First-principles data

When ordered AlAs0.875Sb0.125 (C2, monoclinic) is calculated with SevenNet-l3i5 (machine-learned potential), the Voigt–Reuss–Hill shear modulus is 29.99 GPa, the modulus of elasticity (Hill average) is 77.42 GPa, the Poisson's ratio from the Hill-averaged bulk and shear moduli is 0.291 and the empirical Vickers hardness estimate is 4.528 GPa. When Ti2HfN3 (P-3m1, trigonal) is calculated with DFT-PBEsol, the lowest ω_opt(Γ) (< 0 if imaginary) is 146.4 1/cm. We ran DFT-PBE on PtPdSi2 (Pmn21) and found that its electronic DOS in a window of about ±0.2 eV centered on the Fermi energy is 0.254 states/eV per atom. When a nanosheet of MoWS3Se (Pm, monoclinic) (3-layer slab) is calculated with PBE+D3(BJ), the ⟨dNN⟩ is 2.424 Å, the out-of-plane distance between the outermost atoms is 15.63 Å and the average interlayer spacing is 6.164 Å. We ran DFT-r2SCAN on the (110) face of TiTaC2 (P4/mmm, tetragonal) (8.8 Å thin film) and found that its calculated E_gap is 0.00 eV. When Al2GaP2As (Cm, monoclinic) is calculated with GFN1-xTB (tight binding), the volume per atom is 21.8 Å³/atom. When the (0001) face of Cu3InO2 (R-3m, rhombohedral) (9.8 Å thin film) is calculated with PBE+D3(BJ), the CBM depth below vacuum is 4.34 eV. We ran DFT-PBEsol on the (11-20) surface of Pb3C2Ge (P3m1) (3.9 Å film) (remark: doubtful) and found that its work function is 4.04 eV. When a nanosheet of MoTe4Br (P-1, triclinic) (2-layer slab) is calculated with PET-OMat-S+D3(BJ) (machine-learned potential), the cleavage energy is 0.41 J/m2. When Ge2SiC (P3m1, trigonal) is calculated with DFT-PBEsol, the cell parameter a is 3.495 Å and the unit-cell parameter c is 12.05 Å. When the (110) surface of Pb3SSeTe (I4mm) (9.3 Å film) is calculated with HSE06@PBE, the calculated min. direct gap is 1.124 eV. When a neutral vacant K site (Va_K) (site 2 of 3) in K6Si2O7 (P2_1/c, monoclinic) (30-atom host supercell, chemical potentials taken from the elemental phases) is calculated with DFT-PBE, the formation energy E_f is 2.95 eV. We ran MACE-MPA-0 (machine-learned potential) on Ga2Ni3Sb2 (C2/m, monoclinic) and found that its bulk modulus K is 73 GPa. We ran PBE0@PBE on the (100) face of PtK2H4 (I4/mmm, tetragonal) (14.2 Å thin film) and found that its CBM depth below vacuum is 1.90 eV. When the (110) face of WTaO4 (I4_1md, tetragonal) (4.9 Å thin film) is calculated with DFT-PBEsol, the γ_surf is 1.64 J/m2. When the (0001) face of omega-phase Ti (6.5 Å thin film) is calculated with DFT (LDA), the electronic DOS in a window of about ±0.2 eV centered on the Fermi energy is 1.346 states/eV per atom.